Relaxed structures from a DFT study of these cases:
- triisobutylaluminium adsorbed on a full inhibitor layer of (dimethylamino)trimethylsilane (bound by SiMe3(NMe2) + H* → SiC3H9* + C2H7N; 2.8 per nm²) on amorphous SiO2 with 4.1 OH per nm²
- the reaction O-H* + Al(iBu)3 → O-Al(iBu)2* + isobutane (Al(iBu)3 = triisobutylaluminium) at a full inhibitor layer of (dimethylamino)trimethylsilane (bound by SiMe3(NMe2) + H* → SiC3H9* + C2H7N; 2.8 per nm²) on amorphous SiO2 with 4.1 OH per nm²
- the reaction O-[C3H9Si]* + Al(iBu)3 → O-Al(iBu)2* + [C3H9Si]iBu (Al(iBu)3 = triisobutylaluminium) at a full inhibitor layer of (dimethylamino)trimethylsilane (bound by SiMe3(NMe2) + H* → SiC3H9* + C2H7N; 2.8 per nm²) on amorphous SiO2 with 4.1 OH per nm²
- triisobutylaluminium adsorbed on a full inhibitor layer of (dimethylamino)trimethylsilane (bound by SiMe3(NMe2) + H* → SiC3H9* + C2H7N; 2.8 per nm²), less one molecule per cell, on amorphous SiO2 with 4.1 OH per nm²
- the reaction O-H* + Al(iBu)3 → O-Al(iBu)2* + isobutane (Al(iBu)3 = triisobutylaluminium) at a full inhibitor layer of (dimethylamino)trimethylsilane (bound by SiMe3(NMe2) + H* → SiC3H9* + C2H7N; 2.8 per nm²), less one molecule per cell, on amorphous SiO2 with 4.1 OH per nm²
- the reaction O-[C3H9Si]* + Al(iBu)3 → O-Al(iBu)2* + [C3H9Si]iBu (Al(iBu)3 = triisobutylaluminium) at a full inhibitor layer of (dimethylamino)trimethylsilane (bound by SiMe3(NMe2) + H* → SiC3H9* + C2H7N; 2.8 per nm²), less one molecule per cell, on amorphous SiO2 with 4.1 OH per nm²

They can include metastable forms and reference structures, such as a clean host or a free molecule. Learned potentials proposed many of the starting structures, and made any amorphous part.

A slab (AlC21H63O60Si32), relaxed in r2SCAN+rVV10 with the first 34 atoms held:
177
Lattice="12.0481 0 0 -0.1842 12.0409 0 0 0 30" pbc="T T F"
H 6.495 8.504 6
H 1.397 2.37 6.221
H 5.891 4.253 6.189
H 11.44 11.547 6.236
O 0.269 11.591 6.618
O 0.771 2.226 6.933
O 8.161 3.645 7.092
H 10.633 4.226 7.212
Si 6.606 3.958 7.436
Si 6.571 8.685 7.449
Si 0.771 0.764 7.654
O 7.192 10.182 7.744
H 2.94 4.14 7.884
Si 9.444 3.98 8.027
O 5.941 2.668 8.148
O 7.549 7.546 8.092
O 5.076 8.57 8.086
O 2.237 0.405 8.21
O 6.488 5.182 8.481
O 9.145 0.083 8.704
O 11.695 0.874 8.784
O 9.067 5.368 8.81
O 3.884 10.753 8.875
O 9.703 2.679 8.951
Si 7.654 6.183 8.968
Si 7.948 10.878 9.001
Si 3.326 0.06 9.346
Si 10.2 1.178 9.301
Si 4.285 9.267 9.312
O 8.806 9.659 9.647
O 2.968 8.441 9.835
O 6.863 11.426 10.101
O 5.329 9.28 10.562
O 2.308 11.819 10.685
Si 3.009 4.299 9.331
O 3.001 5.895 9.473
O 4.47 1.165 9.663
Si 5.36 2.519 9.661
O 4.379 3.749 9.989
O 1.801 3.592 10.151
O 7.279 6.457 10.508
Si 2.842 7.025 10.585
O 6.548 2.645 10.766
O 10.348 1.099 10.908
Si 9.2 9.486 11.218
O 1.404 6.781 11.309
O 10.678 10.018 11.527
O 11.749 3.27 11.574
O 4.131 7.04 11.588
Si 1.317 3.311 11.675
O 9.009 7.961 11.697
Si 7.108 11.492 11.72
O 9.06 3.185 11.759
Si 10.464 2.361 11.933
Si 7.673 7.077 11.93
Si 4.979 8.4 11.918
Si 7.613 2.47 11.972
Si 1.996 0.288 12.128
O 7.92 0.887 12.06
O 8.178 10.364 12.097
O 1.979 1.919 12.213
O 0.312 11.826 12.372
O 6.416 7.954 12.527
O 1.744 4.565 12.647
Si 1.204 6.101 12.78
Si 11.391 10.635 12.843
O 5.893 11.284 12.774
O 4.027 9.255 12.894
O 7.994 5.934 13.015
O 2.748 11.6 13.23
O 10.715 1.857 13.438
O 7.089 2.887 13.448
O 11.765 6.039 13.447
O 0.21 9.382 13.409
O 1.957 7.203 13.719
O 10.339 11.308 13.895
Si 3.374 10.291 13.953
Si 1.165 8.485 14.371
Si 5.911 11.387 14.422
Si 10.23 0.763 14.533
Si 8.356 6.161 14.583
O 9.705 7.07 14.657
O 6.089 0.904 14.839
O 8.676 1.149 14.819
Si 7.288 1.979 14.799
H 6.616 7.523 14.807
H 1.976 0.98 14.939
H 4.342 3.29 14.865
H 5.019 4.927 14.914
Si 11.224 6.603 14.89
O 2.311 9.489 14.877
O 4.508 10.799 14.958
O 7.099 10.567 15.106
O 8.788 4.8 15.337
O 7.114 6.882 15.327
O 0.138 7.792 15.425
C 4.59 4.128 15.524
H 1.476 2.491 15.704
H 8.14 4.157 15.717
H 9.706 9.792 15.819
O 11.006 0.902 15.919
C 1.737 1.446 15.894
H 3.654 4.493 15.953
H 10.403 4.917 15.995
H 0.001 10.264 16.045
O 7.127 2.956 16.081
O 11.234 5.449 16.074
H 2.849 6.545 16.432
H 2.648 1.439 16.496
H 9.041 8.392 16.661
C 9.136 9.475 16.695
Si 7.492 10.313 16.724
Si 0.348 0.587 16.785
Si 5.751 3.586 16.872
C 0.385 10.788 16.919
H 6.038 8.318 17.047
H 1.434 10.516 17.048
H 1.598 4.357 17.081
H 8.687 0.475 17.348
H 4.764 1.356 17.337
H 6.966 5.698 17.375
H 5.175 9.813 17.443
C 2.786 6.873 17.475
C 6.139 9.302 17.508
H 6.934 0.504 17.576
H 1.93 7.548 17.558
H 9.71 9.734 17.584
H 3.689 7.451 17.695
C 7.64 11.921 17.655
H 11.885 10.4 17.78
C 4.972 2.258 17.916
C 6.39 4.965 17.938
H 10.904 7.979 17.871
H 10.394 3.23 18.026
H 9.249 4.531 18.006
C 1.444 4.791 18.081
Al 11.626 5.502 18.097
H 4.02 2.633 18.307
H 3.558 5.082 18.317
H 5.556 5.5 18.399
C 2.644 5.684 18.424
C 0.172 1.228 18.51
C 10.17 4.195 18.506
H 0.156 2.312 18.565
H 6.36 9.143 18.568
H 7.016 4.575 18.743
C 11.334 7.383 18.683
H 7.768 11.68 18.715
H 5.599 1.988 18.768
H 1.471 3.928 18.762
H 0.272 7.834 18.847
H 11.31 0.843 18.977
H 1.021 0.872 19.102
H 8.779 6.536 19.099
H 8.634 8.289 19.064
H 8.046 2.769 19.526
C 8.991 7.447 19.662
H 9.469 1.805 19.893
C 2.602 6.144 19.879
H 10.489 9.771 19.867
C 9.824 3.942 19.988
C 10.484 7.603 19.951
H 3.482 6.74 20.136
H 1.717 6.757 20.072
C 8.928 2.715 20.169
H 9.262 4.813 20.347
H 11.663 2.951 20.604
H 2.565 5.286 20.557
H 8.402 7.423 20.583
C 10.744 8.976 20.576
H 10.757 6.851 20.705
H 11.701 4.703 20.812
H 11.797 9.095 20.842
C 11.06 3.818 20.882
H 8.592 2.603 21.204
H 10.145 9.132 21.479
H 10.777 3.701 21.932

A slab (C9H36O60Si32), relaxed in r2SCAN+rVV10 with the first 34 atoms held:
137
Lattice="12.0481 0 0 -0.1842 12.0409 0 0 0 27.5" pbc="T T F"
H 6.495 8.504 6
H 1.397 2.37 6.221
H 5.891 4.253 6.189
H 11.44 11.547 6.235
O 0.269 11.591 6.618
O 0.771 2.226 6.933
O 8.161 3.645 7.092
H 10.633 4.226 7.212
Si 6.606 3.958 7.436
Si 6.571 8.685 7.449
Si 0.771 0.764 7.654
O 7.192 10.182 7.743
H 2.94 4.14 7.884
Si 9.444 3.98 8.027
O 5.941 2.668 8.148
O 7.549 7.546 8.092
O 5.076 8.57 8.086
O 2.237 0.405 8.21
O 6.488 5.182 8.481
O 9.145 0.083 8.704
O 11.695 0.874 8.784
O 9.067 5.368 8.81
O 3.884 10.753 8.875
O 9.703 2.679 8.951
Si 7.654 6.183 8.968
Si 7.948 10.878 9
Si 3.326 0.06 9.347
Si 10.2 1.178 9.301
Si 4.285 9.267 9.312
O 8.806 9.659 9.647
O 2.968 8.441 9.835
O 6.863 11.426 10.101
O 5.329 9.28 10.562
O 2.308 11.819 10.685
Si 3.013 4.302 9.327
O 3.042 5.898 9.451
O 4.472 1.16 9.661
Si 5.356 2.515 9.656
O 4.373 3.739 9.99
O 1.795 3.616 10.148
O 7.289 6.452 10.516
Si 2.861 7.019 10.568
O 6.541 2.639 10.76
O 10.336 1.099 10.907
Si 9.212 9.479 11.212
O 1.414 6.774 11.257
O 10.693 10.012 11.502
O 11.737 3.275 11.555
O 4.139 7.037 11.583
O 9.041 3.186 11.746
Si 1.305 3.325 11.668
O 9.007 7.961 11.703
Si 7.114 11.475 11.72
Si 10.451 2.373 11.916
Si 7.671 7.078 11.943
Si 4.971 8.405 11.919
Si 7.6 2.463 11.966
Si 1.994 0.293 12.13
O 7.898 0.88 12.07
O 8.203 10.368 12.091
O 1.97 1.928 12.2
O 0.31 11.829 12.373
O 6.411 7.964 12.53
O 1.716 4.582 12.641
Si 1.184 6.129 12.735
Si 11.38 10.638 12.828
O 5.916 11.215 12.784
O 3.992 9.256 12.878
O 7.984 5.952 13.048
O 11.726 6.136 13.33
O 2.742 11.621 13.254
O 10.689 1.878 13.424
O 7.071 2.874 13.443
O 0.18 9.393 13.421
O 1.946 7.221 13.683
O 10.301 11.316 13.848
Si 3.352 10.285 13.955
Si 1.134 8.478 14.364
Si 5.926 11.323 14.429
Si 10.211 0.762 14.494
Si 8.349 6.166 14.622
H 4.25 3.515 14.687
O 9.714 7.038 14.717
O 6.085 0.85 14.809
O 8.664 1.145 14.826
Si 7.26 1.949 14.779
H 5.211 4.997 14.788
H 6.648 7.58 14.818
H 1.894 1.732 14.927
Si 11.243 6.537 14.857
O 2.27 9.501 14.882
O 4.517 10.739 14.957
O 7.118 10.527 15.149
H 0.87 3.154 15.209
C 4.619 4.286 15.369
O 8.717 4.799 15.394
O 7.116 6.928 15.351
O 0.136 7.754 15.416
C 1.413 2.34 15.697
H 8.042 4.163 15.712
H 3.748 4.821 15.758
O 11.022 0.867 15.858
H 10.562 4.777 15.922
O 11.387 5.285 15.867
O 7.035 2.914 16.061
H 2.205 2.794 16.295
H 9.947 10.152 16.265
H 9.245 8.546 16.443
H 1.332 11.237 16.54
Si 0.279 1.33 16.767
Si 5.625 3.558 16.753
C 9.225 9.561 16.834
Si 7.535 10.311 16.766
H 4.417 1.396 16.965
H 6.161 8.263 17.116
H 8.567 0.551 17.338
C 0.931 11.824 17.369
H 6.813 0.457 17.545
H 6.719 5.667 17.461
H 5.252 9.729 17.514
C 4.696 2.21 17.637
C 6.233 9.251 17.571
C 7.564 11.948 17.66
H 11.271 3.292 17.846
H 9.567 9.533 17.873
H 0.236 11.186 17.921
H 1.95 0.022 18.033
C 6.222 4.834 17.96
H 3.777 2.626 18.061
C 11.669 2.335 18.189
H 5.276 1.797 18.464
H 5.38 5.242 18.523
H 6.474 9.111 18.628
H 10.873 1.801 18.713
H 6.92 4.393 18.677
H 7.694 11.75 18.728
H 0.411 2.552 18.912

A slab (C9H36O60Si32), relaxed in r2SCAN+rVV10 with the first 34 atoms held:
137
Lattice="12.0481 0 0 -0.1842 12.0409 0 0 0 27.5" pbc="T T F"
H 6.495 8.504 6
H 1.397 2.37 6.221
H 5.891 4.253 6.189
H 11.44 11.547 6.235
O 0.269 11.591 6.618
O 0.771 2.226 6.933
O 8.161 3.645 7.092
H 10.633 4.226 7.212
Si 6.606 3.958 7.436
Si 6.571 8.685 7.449
Si 0.771 0.764 7.654
O 7.192 10.182 7.743
H 2.94 4.14 7.884
Si 9.444 3.98 8.027
O 5.941 2.668 8.148
O 7.549 7.546 8.092
O 5.076 8.57 8.086
O 2.237 0.405 8.21
O 6.488 5.182 8.481
O 9.145 0.083 8.704
O 11.695 0.874 8.784
O 9.067 5.368 8.81
O 3.884 10.753 8.875
O 9.703 2.679 8.951
Si 7.654 6.183 8.968
Si 7.948 10.878 9
Si 3.326 0.06 9.347
Si 10.2 1.178 9.301
Si 4.285 9.267 9.312
O 8.806 9.659 9.647
O 2.968 8.441 9.835
O 6.863 11.426 10.101
O 5.329 9.28 10.562
O 2.308 11.819 10.685
Si 3.013 4.302 9.327
O 3.041 5.898 9.452
O 4.472 1.16 9.661
Si 5.356 2.515 9.656
O 4.373 3.74 9.991
O 1.795 3.616 10.148
O 7.289 6.453 10.516
Si 2.86 7.019 10.569
O 6.542 2.639 10.758
O 10.337 1.1 10.907
Si 9.212 9.48 11.212
O 1.414 6.775 11.259
O 10.692 10.014 11.502
O 11.738 3.276 11.555
O 4.139 7.038 11.584
O 9.041 3.187 11.746
Si 1.305 3.326 11.668
O 9.007 7.962 11.703
Si 7.114 11.476 11.719
Si 10.451 2.374 11.916
Si 7.671 7.079 11.943
Si 4.971 8.406 11.919
Si 7.6 2.464 11.965
Si 1.994 0.294 12.13
O 7.898 0.881 12.071
O 8.203 10.369 12.091
O 1.97 1.929 12.201
O 0.31 11.832 12.373
O 6.41 7.962 12.531
O 1.717 4.583 12.642
Si 1.184 6.13 12.736
Si 11.378 10.64 12.829
O 5.916 11.216 12.782
O 3.991 9.257 12.877
O 7.986 5.951 13.046
O 11.727 6.134 13.333
O 2.741 11.623 13.256
O 10.69 1.878 13.424
O 7.068 2.877 13.439
O 0.181 9.396 13.419
O 1.945 7.224 13.684
O 10.298 11.318 13.849
Si 3.353 10.287 13.955
Si 1.133 8.482 14.364
Si 5.928 11.325 14.427
Si 10.208 0.764 14.494
Si 8.352 6.16 14.621
H 4.246 3.529 14.674
O 9.714 7.036 14.718
O 6.084 0.852 14.804
O 8.663 1.152 14.826
Si 7.257 1.953 14.776
H 5.191 5.018 14.795
H 6.633 7.551 14.82
H 1.884 1.798 14.931
Si 11.244 6.539 14.86
O 2.27 9.505 14.882
O 4.519 10.739 14.956
O 7.122 10.535 15.146
H 0.814 3.19 15.183
C 4.607 4.293 15.366
O 8.724 4.79 15.386
O 7.116 6.911 15.355
O 0.135 7.759 15.416
C 1.375 2.401 15.688
H 8.046 4.162 15.712
H 3.731 4.815 15.762
O 11.021 0.865 15.858
H 10.569 4.777 15.925
O 11.39 5.292 15.875
O 7.026 2.918 16.058
H 2.146 2.887 16.288
H 9.275 8.607 16.348
H 9.967 10.227 16.366
H 1.325 11.278 16.548
Si 5.613 3.557 16.746
Si 0.265 1.37 16.763
C 9.227 9.577 16.839
Si 7.532 10.318 16.765
H 4.41 1.389 16.94
H 6.181 8.254 17.112
H 8.553 0.558 17.348
C 0.956 11.889 17.376
H 6.798 0.462 17.534
H 6.738 5.641 17.473
H 5.246 9.711 17.482
C 4.681 2.202 17.617
C 6.232 9.246 17.559
C 7.547 11.954 17.662
H 11.148 3.277 17.836
H 9.521 9.446 17.884
H 2.001 0.114 17.996
H 3.757 2.613 18.034
C 6.203 4.827 17.962
H 0.291 11.264 17.978
C 11.628 2.359 18.182
H 5.254 1.787 18.449
H 5.352 5.265 18.491
H 6.458 9.12 18.622
H 10.891 1.778 18.742
H 6.861 4.375 18.708
H 7.665 11.759 18.732
H 0.373 2.648 18.877

A slab (C9H36O60Si32), relaxed in r2SCAN+rVV10 with the first 34 atoms held:
137
Lattice="12.0481 0 0 -0.1842 12.0409 0 0 0 27.5" pbc="T T F"
H 6.495 8.504 6
H 1.397 2.37 6.221
H 5.891 4.253 6.189
H 11.44 11.547 6.235
O 0.269 11.591 6.618
O 0.771 2.226 6.933
O 8.161 3.645 7.092
H 10.633 4.226 7.212
Si 6.606 3.958 7.436
Si 6.571 8.685 7.449
Si 0.771 0.764 7.654
O 7.192 10.182 7.743
H 2.94 4.14 7.884
Si 9.444 3.98 8.027
O 5.941 2.668 8.148
O 7.549 7.546 8.092
O 5.076 8.57 8.086
O 2.237 0.405 8.21
O 6.488 5.182 8.481
O 9.145 0.083 8.704
O 11.695 0.874 8.784
O 9.067 5.368 8.81
O 3.884 10.753 8.875
O 9.703 2.679 8.951
Si 7.654 6.183 8.968
Si 7.948 10.878 9
Si 3.326 0.06 9.347
Si 10.2 1.178 9.301
Si 4.285 9.267 9.312
O 8.806 9.659 9.647
O 2.968 8.441 9.835
O 6.863 11.426 10.101
O 5.329 9.28 10.562
O 2.308 11.819 10.685
Si 3.013 4.302 9.327
O 3.041 5.898 9.452
O 4.472 1.16 9.661
Si 5.356 2.515 9.656
O 4.373 3.74 9.99
O 1.795 3.616 10.149
O 7.29 6.453 10.516
Si 2.86 7.019 10.569
O 6.542 2.639 10.758
O 10.337 1.099 10.907
Si 9.212 9.48 11.212
O 1.414 6.775 11.26
O 10.693 10.014 11.501
O 11.738 3.276 11.556
O 4.139 7.038 11.584
O 9.041 3.187 11.744
Si 1.306 3.326 11.669
O 9.007 7.962 11.704
Si 7.114 11.476 11.719
Si 10.451 2.374 11.916
Si 7.671 7.078 11.943
Si 4.971 8.406 11.919
Si 7.601 2.464 11.965
Si 1.994 0.294 12.13
O 7.898 0.88 12.072
O 8.204 10.369 12.091
O 1.97 1.929 12.201
O 0.31 11.831 12.373
O 6.41 7.962 12.531
O 1.717 4.582 12.642
Si 1.185 6.129 12.737
Si 11.379 10.639 12.827
O 5.916 11.215 12.782
O 3.991 9.258 12.877
O 7.987 5.951 13.045
O 11.727 6.134 13.334
O 2.741 11.623 13.256
O 10.69 1.878 13.423
O 7.071 2.877 13.44
O 0.182 9.395 13.417
O 1.946 7.223 13.685
O 10.298 11.316 13.847
Si 3.353 10.287 13.956
Si 1.134 8.482 14.363
Si 5.928 11.325 14.427
Si 10.21 0.762 14.493
Si 8.353 6.157 14.62
H 4.242 3.523 14.673
O 9.714 7.035 14.718
O 6.085 0.853 14.803
O 8.664 1.151 14.828
Si 7.259 1.952 14.776
H 5.201 5.005 14.781
H 6.628 7.541 14.817
H 1.894 1.802 14.941
Si 11.245 6.539 14.86
O 2.269 9.506 14.882
O 4.519 10.741 14.957
O 7.122 10.535 15.147
H 0.811 3.188 15.172
C 4.611 4.29 15.359
O 8.727 4.787 15.385
O 7.116 6.907 15.355
O 0.134 7.76 15.415
C 1.374 2.406 15.688
H 8.048 4.16 15.712
H 3.74 4.822 15.751
O 11.026 0.861 15.855
H 10.572 4.776 15.925
O 11.392 5.293 15.876
O 7.028 2.917 16.059
H 2.136 2.903 16.292
H 9.29 8.631 16.314
H 9.973 10.254 16.391
H 1.337 11.288 16.561
Si 5.613 3.556 16.743
Si 0.264 1.374 16.763
C 9.232 9.585 16.834
Si 7.534 10.318 16.765
H 4.406 1.39 16.937
H 6.192 8.248 17.113
H 8.548 0.56 17.35
C 0.96 11.9 17.385
H 6.792 0.459 17.536
H 6.737 5.641 17.472
H 5.25 9.702 17.481
C 4.677 2.203 17.613
C 6.238 9.242 17.559
C 7.543 11.954 17.663
H 11.129 3.276 17.828
H 9.516 9.421 17.878
H 2 0.133 18.008
H 3.753 2.617 18.028
C 6.2 4.826 17.96
H 0.296 11.274 17.986
C 11.618 2.364 18.178
H 5.247 1.788 18.446
H 5.348 5.265 18.487
H 6.464 9.118 18.623
H 10.886 1.779 18.739
H 6.856 4.374 18.707
H 7.661 11.758 18.733
H 0.36 2.664 18.871

A slab (AlC21H63O60Si32), relaxed in r2SCAN+rVV10 with the first 34 atoms held:
177
Lattice="12.0481 0 0 -0.1842 12.0409 0 0 0 30" pbc="T T F"
H 6.495 8.504 6
H 1.397 2.37 6.221
H 5.891 4.253 6.189
H 11.44 11.547 6.235
O 0.269 11.591 6.618
O 0.771 2.226 6.933
O 8.161 3.645 7.092
H 10.633 4.226 7.212
Si 6.606 3.958 7.436
Si 6.571 8.685 7.449
Si 0.771 0.764 7.654
O 7.192 10.182 7.744
H 2.94 4.14 7.884
Si 9.444 3.98 8.027
O 5.941 2.668 8.148
O 7.549 7.546 8.092
O 5.076 8.57 8.086
O 2.237 0.405 8.21
O 6.488 5.182 8.481
O 9.145 0.083 8.704
O 11.695 0.874 8.784
O 9.067 5.368 8.81
O 3.884 10.753 8.875
O 9.703 2.679 8.951
Si 7.654 6.183 8.968
Si 7.948 10.878 9.001
Si 3.326 0.06 9.346
Si 10.2 1.178 9.301
Si 4.285 9.267 9.312
O 8.806 9.659 9.647
O 2.968 8.441 9.835
O 6.863 11.426 10.101
O 5.329 9.28 10.562
O 2.308 11.819 10.685
Si 3.018 4.317 9.323
O 3.038 5.911 9.463
O 4.469 1.163 9.661
Si 5.351 2.518 9.652
O 4.375 3.747 9.989
O 1.795 3.636 10.131
O 7.317 6.423 10.532
Si 2.836 7.026 10.585
O 6.547 2.636 10.742
O 10.348 1.111 10.909
Si 9.201 9.493 11.221
O 1.386 6.761 11.274
O 11.746 3.302 11.528
O 10.663 10.066 11.533
O 4.116 7.049 11.601
O 9.053 3.208 11.707
Si 1.313 3.346 11.651
O 9.013 7.97 11.709
Si 7.109 11.494 11.719
Si 10.464 2.402 11.899
Si 7.619 2.476 11.935
Si 4.972 8.406 11.919
Si 7.682 7.075 11.953
Si 2.001 0.311 12.12
O 7.917 0.894 12.065
O 8.173 10.364 12.1
O 1.981 1.945 12.16
O 0.318 11.857 12.386
O 6.416 7.962 12.511
O 1.73 4.586 12.642
Si 1.17 6.124 12.77
O 5.899 11.273 12.774
O 4.033 9.276 12.894
Si 11.365 10.689 12.855
O 7.995 5.997 13.122
O 2.768 11.645 13.223
O 10.701 1.946 13.418
O 7.099 2.924 13.402
O 0.138 9.426 13.448
O 11.758 6.053 13.474
O 1.928 7.265 13.661
Si 3.366 10.317 13.941
O 10.32 11.408 13.887
H 1.351 1.658 14.424
Si 1.124 8.514 14.362
Si 5.915 11.388 14.419
Si 10.237 0.863 14.527
H 4.295 3.379 14.522
H 5.004 4.988 14.728
Si 8.326 6.383 14.671
O 9.747 7.138 14.73
O 6.099 0.918 14.789
Si 7.269 2.021 14.751
H 6.728 7.94 14.779
O 2.273 9.539 14.84
O 8.686 1.248 14.853
Si 11.253 6.546 14.978
O 4.507 10.808 14.958
O 7.104 10.592 15.132
C 4.49 4.174 15.248
O 7.114 7.234 15.309
O 0.167 7.795 15.448
H 2.713 1.281 15.478
C 1.708 1.703 15.451
H 3.525 4.556 15.587
H 1.778 2.765 15.705
O 8.536 5.078 15.664
H 7.869 4.337 15.758
H 3.126 6.904 15.825
O 11.049 1.028 15.895
O 6.982 3.038 15.983
H 9.567 9.131 15.968
O 11.209 5.409 16.081
H 0.246 10.465 16.135
H 9.969 10.808 16.325
Si 0.504 0.875 16.603
H 3.767 8.33 16.644
Si 5.5 3.533 16.67
C 9.38 9.955 16.655
Si 7.605 10.456 16.739
C 3.541 7.27 16.767
H 4.541 1.241 16.928
H 4.485 6.749 16.934
C 0.613 11.109 16.932
H 1.637 5.246 17.139
H 1.672 10.891 17.084
Al 9.843 5.151 17.184
H 6.439 8.295 17.253
H 8.454 0.756 17.352
H 6.406 5.713 17.444
H 6.71 0.514 17.547
C 4.653 2.132 17.547
H 9.091 7.588 17.51
C 7.686 0.039 17.643
C 6.448 9.312 17.637
H 5.431 9.712 17.583
H 9.752 9.674 17.64
H 8.629 3.038 17.738
H 1.672 7.625 17.73
H 3.651 2.472 17.826
H 0.078 10.822 17.841
H 10.308 2.67 17.887
C 6.025 4.804 17.911
C 2.58 7.044 17.928
C 2.177 5.575 18.032
C 9.574 3.443 18.122
C 0.585 1.723 18.249
H 0.503 2.808 18.184
H 3.058 4.937 18.156
C 9.187 6.73 18.185
H 11.355 8.448 18.436
H 5.175 1.859 18.466
H 6.814 4.388 18.543
H 8.151 6.484 18.455
H 5.199 5.089 18.564
H 1.56 1.484 18.687
H 11.904 6.81 18.721
H 6.729 9.273 18.692
H 7.644 11.867 18.707
H 11.872 1.355 18.939
H 1.529 5.397 18.894
C 3.183 7.546 19.236
C 11.334 7.63 19.162
H 3.43 8.608 19.174
H 4.108 7.009 19.471
C 9.904 7.199 19.463
H 9.072 9.21 19.578
C 9.435 3.591 19.65
H 11.315 4.696 19.822
H 7.811 2.16 19.878
H 8.765 4.438 19.855
H 9.419 1.471 20.092
H 2.493 7.405 20.071
H 11.86 7.963 20.061
H 9.956 6.356 20.16
C 9.143 8.308 20.192
C 8.805 2.355 20.29
H 11.413 3.016 20.335
C 10.769 3.897 20.331
H 8.125 7.99 20.43
H 9.64 8.583 21.127
H 8.71 2.463 21.374
H 10.623 4.202 21.37

A slab (AlC17H53O60Si32), relaxed in r2SCAN+rVV10 with the first 34 atoms held:
163
Lattice="12.0481 0 0 -0.1842 12.0409 0 0 0 30" pbc="T T F"
H 6.495 8.504 6
H 1.397 2.37 6.221
H 5.891 4.253 6.189
H 11.44 11.547 6.235
O 0.269 11.591 6.618
O 0.771 2.226 6.933
O 8.161 3.645 7.092
H 10.633 4.226 7.212
Si 6.606 3.958 7.436
Si 6.571 8.685 7.449
Si 0.771 0.764 7.654
O 7.192 10.182 7.744
H 2.94 4.14 7.884
Si 9.444 3.98 8.027
O 5.941 2.668 8.148
O 7.549 7.546 8.092
O 5.076 8.57 8.086
O 2.237 0.405 8.21
O 6.488 5.182 8.481
O 9.145 0.083 8.704
O 11.695 0.874 8.784
O 9.067 5.368 8.81
O 3.884 10.753 8.875
O 9.703 2.679 8.951
Si 7.654 6.183 8.968
Si 7.948 10.878 9.001
Si 3.326 0.06 9.346
Si 10.2 1.178 9.301
Si 4.285 9.267 9.312
O 8.806 9.659 9.647
O 2.968 8.441 9.835
O 6.863 11.426 10.101
O 5.329 9.28 10.562
O 2.308 11.819 10.685
Si 3.016 4.314 9.323
O 3.034 5.908 9.463
Si 5.349 2.518 9.649
O 4.468 1.163 9.659
O 4.374 3.747 9.989
O 1.794 3.624 10.127
O 7.312 6.421 10.531
Si 2.836 7.025 10.584
O 6.551 2.634 10.729
O 10.347 1.113 10.908
Si 9.197 9.495 11.226
O 1.387 6.763 11.275
O 11.75 3.297 11.533
Si 1.317 3.337 11.649
O 4.116 7.049 11.599
O 10.658 10.054 11.565
O 9.051 3.214 11.695
O 9.008 7.969 11.704
Si 7.106 11.502 11.719
Si 10.459 2.405 11.897
Si 7.619 2.481 11.923
Si 7.681 7.073 11.949
Si 4.972 8.406 11.918
Si 1.99 0.299 12.122
O 7.921 0.899 12.062
O 8.163 10.365 12.101
O 1.983 1.935 12.159
O 0.301 11.858 12.383
O 6.416 7.959 12.51
O 1.745 4.58 12.631
Si 1.18 6.116 12.767
O 5.891 11.295 12.771
O 4.039 9.279 12.895
Si 11.356 10.693 12.883
O 8.004 5.996 13.115
O 2.733 11.62 13.239
O 10.675 1.954 13.421
O 7.078 2.939 13.377
O 11.767 6.038 13.464
O 0.147 9.447 13.495
O 1.935 7.255 13.662
O 10.305 11.426 13.903
Si 3.363 10.304 13.953
H 1.328 1.691 14.397
H 4.193 3.435 14.398
Si 1.132 8.497 14.381
Si 5.9 11.415 14.415
Si 10.197 0.883 14.534
H 4.974 5.014 14.544
Si 7.229 2.056 14.741
Si 8.342 6.396 14.659
O 9.771 7.13 14.726
H 6.763 7.971 14.713
O 6.066 0.946 14.784
O 8.646 1.283 14.855
O 2.306 9.49 14.868
Si 11.268 6.515 14.973
O 4.501 10.822 14.958
C 4.429 4.242 15.096
O 7.095 10.623 15.124
O 7.142 7.282 15.27
C 1.581 1.906 15.433
H 3.481 4.678 15.424
O 0.181 7.758 15.457
H 2.637 1.675 15.573
H 1.439 2.982 15.572
H 7.839 4.367 15.749
O 8.523 5.093 15.659
O 10.987 1.068 15.912
O 6.914 3.105 15.943
H 9.573 9.216 15.96
H 0.315 10.614 16.002
O 11.212 5.352 16.051
H 9.943 10.884 16.397
Si 0.459 0.983 16.59
Si 5.416 3.654 16.557
C 9.358 10.009 16.676
Si 7.567 10.466 16.739
C 0.666 11.224 16.833
H 4.471 1.375 16.913
H 1.735 11.045 16.959
Al 9.84 5.125 17.16
H 6.264 5.901 17.192
H 6.483 8.258 17.21
H 8.287 0.8 17.356
C 4.585 2.288 17.498
H 9.199 7.595 17.485
H 5.403 9.623 17.538
H 6.562 0.449 17.569
C 6.437 9.269 17.603
C 7.569 0.036 17.653
H 8.51 3.097 17.703
C 5.838 5.041 17.709
H 9.714 9.689 17.655
H 0.158 10.859 17.729
H 3.588 2.625 17.795
H 10.152 2.616 17.928
C 9.466 3.443 18.119
H 0.364 2.853 18.242
H 4.93 5.38 18.216
C 9.283 6.737 18.161
C 0.512 1.774 18.265
H 11.525 8.379 18.284
H 5.138 2.05 18.41
H 6.543 4.716 18.479
H 8.249 6.545 18.485
H 0.004 6.722 18.516
H 1.5 1.574 18.694
H 6.708 9.232 18.662
H 7.552 11.873 18.715
H 11.823 1.337 18.939
C 11.528 7.551 19
C 10.103 7.164 19.391
C 9.267 3.625 19.638
H 9.349 9.203 19.594
H 7.49 2.373 19.771
H 8.689 4.544 19.803
H 11.26 4.492 19.903
H 0.065 7.859 19.871
H 9 1.528 20.111
H 10.171 6.311 20.074
C 8.468 2.475 20.25
C 9.432 8.287 20.185
H 11.116 2.82 20.432
C 10.59 3.775 20.387
H 8.422 7.998 20.487
H 9.998 8.529 21.089
H 8.31 2.619 21.322
H 10.427 4.11 21.414
